Simulation summary

Ga<sub>3</sub>Al<sub>5</sub>P<sub>8</sub> [R3m, no. 160], Pb substituting for Ga (Pb<sub>Ga</sub>) (site 1 of 3), 1 in 9 by r²SCAN+rVV10 (remark: doubtful) => net spin magnetization integrated over the cell 0.250 μB, highest spin magnetic moment among all atomic sites 0.030 μB
GaAl2PSb2 [P3m1], S substituting for P (next to 3 Al and 1 Ga), 1 in 6 by DFT-HSE06 (remark: doubtful) => net spin magnetization integrated over the cell 0.500 μB, highest spin magnetic moment among all atomic sites 0.025 μB
Ga<sub>4</sub>Al<sub>4</sub>P<sub>7</sub>As [R3m, no. 160], neutral vacancy on the Ga sublattice (V<sub>Ga</sub>) (site 3 of 4), 48-atom cell by DFT-r2SCAN (remark: doubtful) => net spin magnetization integrated over the cell 1 μB
SnSi<sub>9</sub> [I-4, no. 82], neutral vacancy on the Sn sublattice (V<sub>Sn</sub>), 40-atom cell by DFT-r2SCAN => net spin magnetization integrated over the cell 2 μB, highest spin magnetic moment among all atomic sites 0.149 μB